First-principles data

Crystal; Space group; Theory; Remark; Alloy formation enthalpy from the P42/mnm parent compounds TiO2 and SnO2 [meV/atom]
SnTi3O8; Immm, no. 71; HSE; doubtful: the cell and its end members may not have kept one structure; 26.86